DFT results

InGaZnO4 (amorphous), O atom (bonded to 1 In and 2 Ga; 2.88 Å from the defect) at an O vacancy holding two H (charge 0; as two H on metals; the missing O was bonded to 3 In and 1 Zn; nearest metals In at 1.8 Å, Zn at 2.0 Å, In at 2.2 Å, In at 2.6 Å and Ga at 3.5 Å) by DFT (r2SCAN) (remark: such values missed their lab check; a learned potential made the glass; includes a lasting rearrangement of the glass) → nuclear quadrupole coupling constant C_Q of ¹⁷O 5.34 MHz, quadrupolar asymmetry parameter ηQ 0.77